Simulation summary

1. gas-phase ion-pair formation e⁻ + Sn(SiMe3)Cl3 → Sn(SiMe3)Cl2⁺ + Cl⁻ + e⁻: B2GP-PLYP-D3(BJ)//ωB97X-D3(BJ) (remark: not checked against measurements) 0 K thermochemical threshold energy 7.12 eV
2. isolated neutral Nb–Nb atom pair, lowest electronic state found, head-on collision, by centre-of-mass energy: scalar-relativistic MP2 (remark: not checked against measurements) turning-point distance for a collision energy of 100 eV 1.113 Å, turning-point distance for a collision energy of 300 eV 0.902 Å, turning-point distance for a collision energy of 1000 eV 0.661 Å
3. a-InGaZnO$_4$, O atom (bonded to 1 Ga and 3 Zn; 3.77 Å from the defect) at interstitial H (charge -1; as H on metal; nearest metals In at 1.8 Å, Zn at 2.0 Å, In at 2.2 Å, In at 2.7 Å and Zn at 2.8 Å): HSE06 on r2SCAN geometries (remark: such values missed their lab check; a learned potential made the glass; usually not the lowest form at this charge) nuclear quadrupole coupling constant C_Q of ¹⁷O -1.58 MHz
4. amorphous In-Ga-Zn oxide (In:Ga:Zn = 3:1:2), Ga atom (bonded to 4 O at 1.85 to 1.91 Å), defect-free, quenched sample 3: r2SCAN (remark: such values missed their lab check; a learned potential made the glass; the sign means little, as η is near 1) ⁷¹Ga C_Q 12.4 MHz, EFG asymmetry parameter η 0.93